compound	space group	functional	result
La3Mg2Pd3In	Amm2, no. 38	r²SCAN	g(E_F) 0.67 per eV per atom
YAu6Ga2	C2/m, no. 12	r²SCAN	real part ε_1 of the complex permittivity for 633 nm light -13; imaginary relative permittivity (2nk) at 633 nm 19
BaAg2Bi2O6	C2/m, no. 12	r²SCAN	G-modulus 12.9 GPa; Young's modulus E 36.5 GPa; Poisson's ratio 0.41; theoretical density 6.48 g/cm^3; bulk modulus 68.2 GPa; universal anisotropy factor A_U 20
Cu2Al	I4/mmm	r²SCAN	principal EFG component V_zz at the Cu site -1.06 ×10²¹ V/m²; asymmetry parameter of the electric field gradient at Cu 0.00; Cu quadrupolar coupling magnitude 5.62 MHz; highest-frequency Cu NQR line 2.81 MHz; principal EFG component V_zz at the Al site -0.56 ×10²¹ V/m²; asymmetry parameter of the electric field gradient at Al 0.00
Hf2Rh9Sn	P4/mmm, no. 123	r²SCAN	g(E_F) 0.73 per eV per atom
YbNiAl	P-62m, no. 189	r²SCAN	width of the hyperbolic frequency range 0.00 eV; average interband contribution to Im(ε) in the 800–2500 nm range 48
ordered LaTe0.2S0.8	Immm, no. 71	r2SCAN+rVV10	spectral position of the reflectivity minimum 400 nm; reflectance at the local minimum of the reflection spectrum 10 %
Mg11Cu4In9	Cmmm, no. 65	r²SCAN	mean Mg Bader volume 7.1 Å3; mean Cu Bader volume 25.5 Å3; mean In Bader volume 34.3 Å3
Y2Au6Al	P-3m1	r²SCAN	R at λ = 450 nm 62 %; R at λ = 550 nm 78 %; R at λ = 633 nm 76 %; R at λ = 650 nm 77 %
Rb3CrCl6	R-3c, no. 167	r2SCAN+U+rVV10	VB effective density of states at room temperature 6.8e+20 cm⁻³; spacing between the uppermost valence band and the next one of like spin 0.00 eV; absolute energy difference between the majority- and minority-spin VBMs 0.06 eV
Nb2PdSe6	C2/m, no. 12	r2SCAN+rVV10	average interband contribution to Im(ε) in the 800–2500 nm range 8.5
Nb2Co3Ni3	Pmmm, no. 47	r²SCAN	principal EFG component V_zz at the Nb site 0.34 ×10²¹ V/m²; asymmetry parameter of the electric field gradient at Nb 0.89; Nb quadrupolar coupling magnitude 2.67 MHz; highest-frequency Nb NQR line 0.414 MHz